Computed values

Si(111)-Cl surface, reaction GeH4(g) + Cl* → H* + GeH3Cl(g) (exchange with a surface group; the two bonds swap partners) at a surface Si atom, 1.15 nm² cell
functional: HSE06-D3(BJ)//r2SCAN+rVV10
remark: not checked against measurements
energy barrier measured from the adsorbed state: 2.13 eV
transition-state energy relative to the separated reactants: 1.94 eV
Eb,rev referenced to the adsorbed products: 2.03 eV
overall kinetic barrier for reaction and desorption (largest cumulative climb between any state and a later one): 2.13 eV

a-InGaO (In:Ga = 1:2), In atom (neighbours O at 2.10, 2.14, 2.16, 2.18, 2.19 and 2.27 Å; nearest metal Ga at 3.10 Å; 3.06 Å from the defect) at interstitial H (charge +1; as a hydroxyl; nearest metals Ga at 2.4 Å, Ga at 2.5 Å, In at 2.6 Å, In at 2.9 Å and In at 3.1 Å)
functional: LAK on r2SCAN geometries
remark: such values missed their lab check, which had only other elements; a learned potential made the glass; the sign means little, as η is near 1
¹¹⁵In quadrupolar coupling constant C_Q: -143 MHz
ηQ: 0.97

Mo (space group Im-3m), in compression along [110], other stresses relaxed
functional: r2SCAN
effective elastic modulus of the slowest sound wave at a compressive strain of 11%: 35.4 GPa

CH₂C(CH₂)NC* → CH₂CCH₂* + CN* on Ni-terminated δ-Ni₂Si(100) (b < a < c)
functional: harmonic transition-state theory on optB88-vdW//rev-vdW-DF2
remark: the same calculation in rev-vdW-DF2 missed its lab check on barriers
log₁₀ of the forward rate constant kf (s⁻¹) at 200 °C: 0.5
log₁₀ of the forward rate constant kf (s⁻¹) at 300 °C: 2.9
log₁₀ of the forward rate constant kf (s⁻¹) at 400 °C: 4.5
log10 of the site-normalized backward rate constant in s⁻¹ at unit coverages, 300 °C: 2.7

unsupported (011) nanosheet comprising 8 cationic layers of m-ZrO₂ (P21/c), at -1.5% biaxial strain, bare
functional: HSE06 on r2SCAN+rVV10 geometries
remark: this method missed its lab check; the k-mesh can miss a band edge
ionisation potential from the bulk valence band maximum averaged over the two faces: 7.97 eV

the gas-phase reaction Zr(CH3)2Cp2 → Zr(CH2)Cp2 + CH4
functional: RPBE//PBE0-D3(BJ)
remark: not checked against measurements
ΔH_rxn at 298 K: 100.0 kJ/mol

SiGe (F-43m) with Bi on 1.56% of the Ge sites (3.7×10²⁰ cm⁻³), ordered alloy, periodic array of neutral dopants, at the undoped r2SCAN lattice, no spin-orbit coupling
functional: r2SCAN
remark: the same calculation in HSE06 missed its lab check
computed energy gap change due to doping, between the band edges of host character: -0.028 eV

densified vitreous SiO₂, one HCl molecule
functional: transition-state theory on PBE0-D3(BJ) on r2SCAN+rVV10 geometries
remark: not checked against measurements; the glass is a bond-switching model; for the intact gas, which may also react with the glass; uncertain by an order of magnitude or more; a real film may be far more permeable; in some cells the top is approximate, as no saddle converged
log10 permeability in mol/(m s Pa) at 25 °C (dilute-gas limit, median of 5 cells): -54.6
log10 permeability in mol/(m s Pa) at 200 °C (dilute-gas limit, median of 5 cells): -40.4
log10 permeability in mol/(m s Pa) at 400 °C (dilute-gas limit, median of 5 cells): -33.1
log10 permeability in mol/(m s Pa) at 900 °C (dilute-gas limit, median of 5 cells): -25.7

amorphous HfO₂ surface at a coverage of 6.7 F atoms per nm², C atom (bonded to 2 C and N) of intact adsorbed aniline, coverage 0.84 per nm²
functional: HSE06 ΔSCF on r2SCAN+rVV10 geometries
remark: not checked against measurements; one small patch, and a learned potential made the glass; the surface is metastable, as it has a lower form
C 1s core-level shift relative to C bonded to N and 2 C in gas-phase aniline: 0.76 eV

an isolated pair of neutral Ar and Br atoms, lowest electronic state found, relative to the separate atoms
functional: scalar-relativistic ωB97M-V
remark: not checked against measurements
two-body interaction energy at 0.2 Å separation: 11556.9 eV
two-body interaction energy at 0.25 Å separation: 7070.3 eV
two-body interaction energy at 0.3 Å separation: 4598.6 eV
two-body interaction energy at 0.35 Å separation: 3165.6 eV
two-body interaction energy at 0.4 Å separation: 2283.6 eV
two-body interaction energy at 0.45 Å separation: 1673.4 eV

ZrCp(NMe2)3 adsorbed on β-Si3N4(0001) with 6.0 OH and 6.0 NH per nm², coverage 0.67 per nm², intact
functional: ωB97M-V//r2SCAN+rVV10
remark: not checked against measurements; the surface is metastable, as it has a lower form; at best metastable, as a reacted form is lower in r2SCAN+rVV10
Ead (negative values indicate attraction to the surface): -0.81 eV

one K atom on free-standing monolayer 1T-ZrS2 with two S vacancies, one in each face and as close as they can be
functional: HSE06+rVV10 on r2SCAN+rVV10 geometries
remark: not checked against measurements; the empty opening is metastable
through-plane migration barrier across the sheet from the landing site: 1.83 eV
barrier to cross the sheet from its most stable binding site: 2.15 eV